With rVV10, we obtain for sulfur-site arsenic (next to 3 W) in rhombohedral TaWS2Se2 [No. 160] (25% As) a near-Fermi-level density of states (DOS, window half-width ≈ 0.4 eV) of 0.577 states/eV per atom.

Calculations on the orthorhombic AISe(100) surface (11.0 Å film) with optB88-vdW yield an electron affinity of 4.90 eV.

With HSE06 hybrid DFT, we obtain for monoclinic ordered YTa0.5Nb0.5N2O [No. 6] a mean separation ⟨d⟩ between niobium and its 5 closest neighbors of 1.997 Å and a mean separation ⟨d⟩ between tantalum and its 5 closest neighbors of 1.996 Å.

With PET-OMat-S (machine-learned potential), we obtain for orthorhombic BaAgSi [No. 71] a Voigt–Reuss–Hill shear modulus of 19.03 GPa, a Hill-averaged Young's modulus of 49.38 GPa, a VRH Poisson's ratio of 0.297, a longitudinal wave speed c_L in a polycrystal of 3.517 km s⁻¹, a transverse wave speed c_T in a polycrystalline solid of 1.889 km s⁻¹ and a θ_D from elastic constants of 205.9 K.

Calculations on the (010) surface of CsHgBrI2 [P21/m] (10.1 Å film) with HSE06 hybrid DFT yield a theoretical smallest valence-to-conduction band gap at the same k-point of 3.259 eV.

With r2SCAN meta-GGA, we obtain for a neutral missing rhodium atom in orthorhombic CaMg2Rh [No. 63] (32-atom cell, from the pure elements) a formation enthalpy of 1.48 eV.

With r2SCAN+rVV10, we obtain for orthorhombic MgPb2S3 [No. 71] a theoretical smallest valence-to-conduction band gap at the same k-point of 1.587 eV.

With r2SCAN meta-GGA, we obtain for the (10-10) surface of HfPd3Al2 [P-3m1] (3.8 Å film) a near-Fermi-level density of states (DOS, window half-width ≈ 0.2 eV) of 0.684 states/eV per atom.